Computed values

monoclinic Ti2Pt2S6TeSe in Cm, No. 8
functional: r2SCAN meta-GGA
remark: doubtful: the gap is so narrow that the bands may be inverted
hole mass (harmonic mean over directions): 0.682 m_e